At the r²SCAN+rVV10 level, AgI (110) deposited on HgCdTe₂ (112) [zincblende (110)], lattice match 3 shows a W_sep of 0.50 J m-2, a smallest atom-to-atom distance between the two slabs of 2.72 Å and an interfacial dipole shift of 0.60 eV.